Relaxed structures from a DFT study of interstitial Cu at the In core of the Lomer edge dislocation in InP (F-43m)

They can include metastable forms and reference structures, such as a clean host or a free molecule. Learned potentials proposed many of the starting structures, and made any amorphous part.

The defect in the dipole's cell (CuIn280P280, net moment 0.1 μB), relaxed in r2SCAN:
561
Lattice="20.6708 -20.9767 -2.0937 20.6722 20.9767 2.0832 0 0 16.707" pbc="T T T"
In 20.685 -18.77 -0.005
P 22.846 -17.262 -0.004
P 18.726 -17.203 -0.005
In 21.26 -12.77 -0.004
In 25.39 -12.775 0.007
In 17.203 -12.646 -0.006
In 13.129 -12.449 -0.004
P 27.552 -11.339 -0.007
P 19.279 -11.201 -0.006
P 23.338 -11.25 -0.004
P 11.02 -11.097 -0.003
P 15.228 -11.096 -0.006
In 8.948 -6.927 0
In 13.089 -6.916 -0.006
In 17.188 -6.833 -0.007
In 21.202 -6.739 -0.007
In 25.36 -6.73 -0.006
In 33.797 -6.652 -0.007
In 29.586 -6.649 -0.007
P 11.014 -5.536 -0.002
P 6.929 -5.443 0.002
P 15.108 -5.435 -0.009
P 19.124 -5.229 -0.008
P 23.236 -5.224 -0.007
P 27.417 -5.173 -0.007
P 35.965 -5.177 -0.009
P 31.691 -5.065 -0.008
In 9.691 -1.261 -0.002
In 12.434 -1.23 -0.003
In 5.687 -0.911 0.003
In 16.34 -0.855 -0.008
In 1.546 -0.782 0.001
In 20.484 -0.768 -0.007
In 24.689 -0.734 -0.006
In 38.687 -0.739 -0.01
In 28.961 -0.647 -0.008
In 34.42 -0.65 -0.008
P 20.224 -20.211 2.085
In 23.119 -15.787 2.084
In 19.003 -15.74 2.083
P 25.28 -14.316 2.073
P 21.113 -14.247 2.082
P 17.116 -14.08 2.082
In 19.294 -9.754 2.082
In 23.362 -9.75 2.086
In 27.549 -9.789 2.086
In 11.021 -9.695 2.086
In 15.215 -9.693 2.082
P 8.92 -8.328 2.089
P 13.118 -8.322 2.082
P 17.269 -8.254 2.081
P 25.451 -8.252 2.082
P 21.31 -8.217 2.083
P 29.62 -8.207 2.082
In 11.009 -4.129 2.086
In 7.059 -4.033 2.093
In 14.981 -4.02 2.078
In 18.902 -3.768 2.082
In 23.018 -3.738 2.082
In 27.265 -3.658 2.082
In 36.113 -3.662 2.08
In 31.69 -3.511 2.081
P 9.055 -2.57 2.09
P 12.965 -2.585 2.088
P 5.241 -2.307 2.103
P 16.79 -2.285 2.082
P 20.881 -2.221 2.082
P 25.046 -2.205 2.082
P 38.333 -2.209 2.079
P 29.362 -2.111 2.081
P 34.018 -2.113 2.08
In 13.575 2 2.091
In 4.17 2.157 2.099
In 17.843 2.18 2.083
In 22.016 2.213 2.083
In 26.099 2.253 2.082
In 37.283 2.252 2.079
In 29.915 2.758 2.082
In 33.467 2.756 2.079
P 11.049 3.213 2.093
P 6.45 3.597 2.075
P 15.597 3.615 2.086
P 19.859 3.718 2.084
P 23.984 3.772 2.083
P 27.808 4.073 2.082
P 35.574 4.072 2.078
P 31.692 4.472 2.08
In 8.955 8.048 2.098
In 13.103 8.012 2.087
In 17.32 8.171 2.086
In 21.451 8.203 2.083
In 25.506 8.328 2.083
In 29.583 8.527 2.081
P 11.034 9.618 2.088
P 15.162 9.624 2.085
P 19.366 9.713 2.085
P 23.431 9.774 2.084
P 27.482 9.877 2.083
In 25.521 14.136 2.085
In 17.348 14.238 2.085
In 21.502 14.227 2.085
P 19.47 15.746 2.085
P 23.581 15.737 2.085
In 8.612 1.984 2.165
In 20.698 -18.764 4.172
P 22.86 -17.261 4.171
P 18.732 -17.203 4.171
In 21.263 -12.771 4.171
In 25.398 -12.804 4.169
In 17.205 -12.646 4.171
In 13.13 -12.45 4.173
P 27.552 -11.35 4.168
P 23.349 -11.264 4.168
P 19.281 -11.202 4.17
P 11.021 -11.097 4.174
P 15.229 -11.097 4.17
In 8.949 -6.925 4.178
In 13.089 -6.916 4.17
In 17.188 -6.833 4.169
In 21.203 -6.74 4.172
In 25.36 -6.731 4.171
In 29.586 -6.65 4.17
In 33.797 -6.652 4.17
P 11.015 -5.535 4.174
P 6.931 -5.441 4.183
P 15.109 -5.435 4.168
P 19.125 -5.23 4.17
P 23.237 -5.224 4.17
P 27.417 -5.174 4.17
P 35.966 -5.177 4.169
P 31.691 -5.065 4.169
In 9.657 -1.233 4.185
In 12.396 -1.228 4.176
In 5.707 -0.863 4.18
In 16.329 -0.852 4.171
In 1.55 -0.778 4.181
In 20.481 -0.767 4.17
In 24.688 -0.733 4.171
In 38.69 -0.737 4.167
In 28.961 -0.647 4.169
In 34.421 -0.649 4.168
P 7.929 0.604 4.199
P 14.115 0.609 4.178
P 3.743 0.724 4.188
P 18.293 0.736 4.171
P 22.485 0.769 4.171
P 26.695 0.835 4.17
P 36.688 0.835 4.168
P 30.575 1.378 4.17
P 32.808 1.376 4.167
In 11.038 4.812 4.189
In 6.677 5.139 4.193
In 15.398 5.105 4.177
In 19.594 5.191 4.173
In 23.711 5.236 4.171
In 27.696 5.506 4.171
In 35.689 5.505 4.167
In 31.693 5.824 4.168
P 13.13 6.444 4.175
P 8.938 6.453 4.168
P 17.438 6.664 4.174
P 21.603 6.729 4.172
P 25.597 6.896 4.172
P 29.588 7.135 4.17
P 33.798 7.136 4.167
In 11.025 11.179 4.179
In 15.164 11.176 4.175
In 19.346 11.214 4.174
In 23.415 11.219 4.173
In 27.495 11.278 4.172
P 17.259 12.718 4.174
P 25.441 12.719 4.174
P 13.097 12.769 4.176
P 21.397 12.752 4.174
In 19.685 17.23 4.174
In 23.796 17.192 4.177
P 21.823 18.747 4.175
P 20.23 -20.208 6.26
In 23.121 -15.784 6.259
In 19.003 -15.739 6.26
P 25.28 -14.316 6.257
P 21.112 -14.247 6.259
P 17.115 -14.079 6.259
In 19.296 -9.755 6.258
In 23.368 -9.76 6.258
In 27.549 -9.796 6.257
In 11.022 -9.695 6.262
In 15.216 -9.693 6.258
P 8.921 -8.329 6.266
P 13.119 -8.323 6.258
P 17.27 -8.254 6.257
P 25.452 -8.255 6.258
P 21.315 -8.223 6.258
P 29.619 -8.211 6.257
In 11.02 -4.132 6.265
In 7.061 -4.022 6.269
In 14.981 -4.019 6.256
In 18.901 -3.766 6.258
In 23.018 -3.736 6.258
In 27.265 -3.657 6.258
In 36.116 -3.661 6.256
In 31.691 -3.51 6.257
P 9.069 -2.581 6.269
P 12.97 -2.582 6.262
P 5.252 -2.286 6.272
P 16.79 -2.283 6.259
P 20.881 -2.221 6.259
P 25.046 -2.205 6.259
P 38.337 -2.208 6.256
P 29.362 -2.111 6.257
P 34.02 -2.113 6.257
In 8.52 2.016 6.275
In 13.551 2.006 6.264
In 4.209 2.182 6.267
In 17.838 2.18 6.26
In 22.014 2.214 6.26
In 26.098 2.253 6.259
In 37.287 2.253 6.255
In 29.916 2.758 6.258
In 33.469 2.756 6.255
P 11.027 3.207 6.265
P 6.465 3.609 6.254
P 15.589 3.611 6.262
P 19.857 3.717 6.26
P 23.983 3.772 6.259
P 27.809 4.072 6.259
P 35.577 4.071 6.255
P 31.694 4.472 6.257
In 8.946 8.019 6.269
In 13.103 8.013 6.265
In 17.319 8.171 6.263
In 21.451 8.203 6.261
In 25.507 8.328 6.26
In 29.584 8.527 6.258
P 11.024 9.606 6.263
P 15.162 9.625 6.263
P 19.366 9.713 6.262
P 23.432 9.773 6.261
P 27.483 9.876 6.26
In 25.523 14.138 6.262
In 17.349 14.238 6.262
In 21.504 14.228 6.264
P 19.472 15.747 6.263
P 23.582 15.738 6.268
In 20.698 -18.764 8.348
P 22.86 -17.261 8.347
P 18.732 -17.203 8.348
In 21.262 -12.771 8.347
In 25.398 -12.804 8.344
In 17.204 -12.645 8.347
In 13.131 -12.45 8.349
P 27.552 -11.35 8.346
P 23.349 -11.263 8.347
P 19.281 -11.202 8.347
P 15.229 -11.096 8.348
In 13.093 -6.92 8.348
In 17.189 -6.833 8.346
In 21.203 -6.74 8.344
In 25.361 -6.73 8.344
In 29.586 -6.651 8.343
In 33.798 -6.652 8.344
P 15.11 -5.436 8.344
P 19.126 -5.23 8.345
P 23.237 -5.224 8.345
P 27.417 -5.174 8.345
P 35.967 -5.177 8.344
P 31.692 -5.065 8.345
In 12.394 -1.227 8.349
In 16.325 -0.85 8.346
In 20.479 -0.767 8.347
In 24.688 -0.733 8.347
In 38.695 -0.735 8.343
In 28.961 -0.647 8.346
In 34.423 -0.649 8.345
P 14.111 0.612 8.349
P 18.292 0.736 8.347
P 22.484 0.769 8.348
P 26.695 0.835 8.347
P 36.691 0.835 8.344
P 30.576 1.377 8.347
P 32.809 1.376 8.344
In 19.593 5.191 8.349
In 23.71 5.235 8.348
In 27.696 5.505 8.347
In 35.689 5.505 8.343
In 31.693 5.824 8.345
P 21.602 6.728 8.348
P 25.597 6.896 8.348
P 29.589 7.135 8.346
P 33.798 7.136 8.344
In 23.416 11.219 8.349
In 27.496 11.278 8.349
P 11.022 -11.097 8.351
In 8.949 -6.923 8.353
P 11.02 -5.541 8.35
P 6.93 -5.439 8.356
In 9.655 -1.222 8.351
In 1.563 -0.767 8.354
In 5.723 -0.849 8.356
P 7.935 0.62 8.353
P 3.756 0.736 8.354
In 11.027 4.809 8.351
In 6.655 5.107 8.351
In 15.393 5.104 8.35
P 8.921 6.442 8.351
P 13.126 6.442 8.35
P 17.436 6.662 8.35
In 11.022 11.173 8.351
In 15.164 11.177 8.351
In 19.346 11.215 8.351
P 17.26 12.718 8.35
P 25.442 12.719 8.35
P 13.094 12.765 8.351
P 21.398 12.752 8.352
In 19.691 17.233 8.351
In 23.811 17.206 8.352
P 21.83 18.75 8.353
P 20.224 -20.211 10.434
In 23.119 -15.786 10.433
In 19.002 -15.739 10.436
P 25.279 -14.315 10.441
P 21.113 -14.246 10.436
P 17.116 -14.079 10.436
In 19.294 -9.754 10.435
In 27.549 -9.789 10.428
In 11.022 -9.695 10.438
In 15.215 -9.693 10.437
In 23.362 -9.75 10.429
P 8.92 -8.328 10.44
P 13.118 -8.322 10.438
P 17.269 -8.254 10.435
P 25.451 -8.252 10.433
P 21.31 -8.217 10.433
P 29.62 -8.207 10.432
In 11.02 -4.132 10.436
In 7.061 -4.023 10.443
In 14.982 -4.019 10.431
In 18.902 -3.767 10.433
In 23.018 -3.737 10.434
In 27.265 -3.658 10.434
In 36.116 -3.661 10.432
In 31.691 -3.51 10.433
P 9.069 -2.581 10.434
P 12.97 -2.582 10.436
P 5.252 -2.286 10.44
P 16.791 -2.284 10.432
P 20.881 -2.221 10.434
P 25.046 -2.205 10.435
P 38.337 -2.208 10.431
P 29.362 -2.111 10.434
P 34.02 -2.113 10.433
In 8.52 2.016 10.431
In 13.551 2.006 10.435
In 4.209 2.182 10.441
In 17.838 2.18 10.435
In 22.014 2.213 10.436
In 26.098 2.253 10.435
In 37.287 2.253 10.432
In 29.916 2.758 10.435
In 33.469 2.756 10.433
P 11.027 3.207 10.436
P 6.465 3.609 10.449
P 15.589 3.61 10.438
P 19.856 3.717 10.437
P 23.983 3.772 10.436
P 27.809 4.072 10.436
P 35.577 4.071 10.432
P 31.694 4.472 10.434
In 8.946 8.019 10.433
In 13.103 8.013 10.436
In 17.319 8.171 10.438
In 21.451 8.203 10.437
In 25.507 8.328 10.437
In 29.584 8.527 10.435
P 11.024 9.606 10.439
P 15.162 9.624 10.439
P 19.366 9.712 10.438
P 23.432 9.773 10.437
P 27.483 9.876 10.437
In 25.524 14.139 10.438
In 17.35 14.238 10.439
In 21.508 14.232 10.438
P 19.473 15.747 10.438
P 23.586 15.743 10.439
In 20.685 -18.77 12.524
P 22.846 -17.262 12.522
P 18.726 -17.202 12.525
In 21.26 -12.769 12.523
In 25.389 -12.775 12.507
In 17.203 -12.646 12.524
In 13.13 -12.45 12.526
P 27.552 -11.339 12.52
P 19.279 -11.201 12.524
P 23.338 -11.249 12.52
P 11.02 -11.097 12.527
P 15.228 -11.096 12.525
In 8.949 -6.925 12.528
In 13.089 -6.916 12.526
In 17.188 -6.832 12.523
In 21.202 -6.739 12.522
In 25.36 -6.73 12.521
In 33.797 -6.652 12.521
In 29.586 -6.649 12.521
P 11.015 -5.534 12.529
P 6.931 -5.441 12.529
P 15.108 -5.434 12.521
P 19.125 -5.229 12.522
P 23.237 -5.224 12.523
P 27.417 -5.173 12.522
P 35.966 -5.176 12.52
P 31.692 -5.065 12.521
In 9.658 -1.234 12.517
In 12.397 -1.229 12.523
In 5.708 -0.863 12.532
In 16.33 -0.853 12.52
In 1.55 -0.778 12.528
In 20.481 -0.768 12.523
In 24.688 -0.733 12.524
In 38.69 -0.737 12.519
In 28.961 -0.647 12.522
In 34.421 -0.649 12.521
P 7.93 0.603 12.508
P 14.115 0.609 12.52
P 3.744 0.724 12.52
P 18.293 0.735 12.523
P 22.485 0.769 12.524
P 26.695 0.835 12.524
P 36.688 0.835 12.52
P 30.575 1.377 12.523
P 32.808 1.376 12.521
In 11.038 4.812 12.513
In 6.676 5.141 12.509
In 15.398 5.104 12.523
In 19.594 5.191 12.525
In 23.711 5.235 12.524
In 27.697 5.506 12.524
In 35.689 5.505 12.52
In 31.693 5.824 12.522
P 13.13 6.444 12.526
P 8.938 6.454 12.533
P 17.438 6.663 12.527
P 21.603 6.729 12.525
P 25.597 6.896 12.525
P 29.589 7.135 12.523
P 33.798 7.136 12.521
In 11.025 11.179 12.522
In 15.164 11.176 12.527
In 19.346 11.214 12.526
In 23.416 11.219 12.525
In 27.496 11.279 12.525
P 17.26 12.717 12.527
P 25.442 12.719 12.526
P 13.097 12.768 12.526
P 21.398 12.752 12.525
In 19.691 17.233 12.525
In 23.811 17.206 12.526
P 21.83 18.75 12.522
In 8.61 1.987 14.539
P 20.221 -20.213 14.613
In 23.101 -15.797 14.613
In 18.998 -15.739 14.613
P 25.229 -14.269 14.611
P 21.107 -14.244 14.613
P 17.113 -14.079 14.613
In 19.294 -9.754 14.612
In 27.549 -9.786 14.61
In 11.021 -9.695 14.615
In 15.214 -9.693 14.613
In 23.363 -9.749 14.611
P 8.92 -8.328 14.617
P 13.117 -8.322 14.614
P 17.269 -8.253 14.611
P 25.451 -8.25 14.611
P 21.31 -8.217 14.611
P 29.62 -8.206 14.61
In 11.009 -4.129 14.617
In 7.06 -4.033 14.62
In 14.981 -4.019 14.609
In 18.901 -3.768 14.61
In 23.018 -3.738 14.611
In 27.265 -3.658 14.611
In 36.113 -3.662 14.609
In 31.69 -3.511 14.61
P 9.056 -2.57 14.613
P 12.965 -2.584 14.611
P 5.241 -2.306 14.61
P 16.79 -2.285 14.609
P 20.881 -2.222 14.611
P 25.046 -2.205 14.612
P 38.333 -2.209 14.608
P 29.362 -2.111 14.611
P 34.018 -2.113 14.61
In 13.575 1.999 14.608
In 4.169 2.157 14.61
In 17.843 2.179 14.611
In 22.016 2.213 14.613
In 26.099 2.253 14.612
In 37.283 2.252 14.609
In 29.915 2.758 14.612
In 33.467 2.756 14.609
P 11.049 3.213 14.609
P 6.449 3.598 14.629
P 15.597 3.615 14.614
P 19.859 3.718 14.614
P 23.984 3.772 14.613
P 27.808 4.072 14.612
P 35.574 4.072 14.608
P 31.692 4.472 14.61
In 8.955 8.047 14.604
In 13.103 8.012 14.614
In 17.32 8.171 14.615
In 21.451 8.203 14.613
In 25.506 8.328 14.613
In 29.584 8.527 14.611
P 11.034 9.618 14.613
P 15.162 9.624 14.616
P 19.366 9.713 14.615
P 23.431 9.773 14.614
P 27.483 9.876 14.613
In 25.523 14.139 14.614
In 17.349 14.238 14.614
In 21.504 14.228 14.613
P 19.472 15.747 14.613
P 23.583 15.739 14.61
P 7.917 0.596 16.707
P 14.129 0.618 16.703
P 3.746 0.712 16.708
P 18.299 0.737 16.701
P 22.487 0.769 16.701
P 26.696 0.835 16.7
P 36.686 0.834 16.697
P 30.574 1.378 16.7
P 32.807 1.376 16.698
Cu 6.923 2.652 16.707
In 11.027 4.805 16.704
In 15.394 5.104 16.703
In 19.593 5.191 16.702
In 23.71 5.236 16.701
In 6.653 5.296 16.705
In 27.695 5.506 16.701
In 35.687 5.505 16.697
In 31.692 5.824 16.699
P 13.122 6.44 16.704
P 8.952 6.49 16.705
P 17.436 6.663 16.704
P 21.602 6.729 16.702
P 25.597 6.896 16.702
P 29.587 7.136 16.7
P 33.796 7.136 16.698
In 11.025 11.181 16.704
In 15.164 11.177 16.704
In 19.346 11.214 16.703
In 23.416 11.219 16.702
In 27.495 11.278 16.702
P 17.26 12.718 16.703
P 25.441 12.719 16.702
P 13.097 12.769 16.704
P 21.397 12.752 16.702
In 19.685 17.23 16.702
In 23.797 17.192 16.701
P 21.824 18.747 16.701
